Q: What does DFT-r2SCAN give for Sn3Ge3As8 [R-3m] (under 0.5 GPa pressure)?
A: The volume is 24.4 Å³/atom.

Q: What does rigid-ion Morse (force field) give for BaSiO3 (barium metasilicate) [Amm2] (+1% isotropic strain within the (001) plane)?
A: The volume is 13.6 Å³/atom.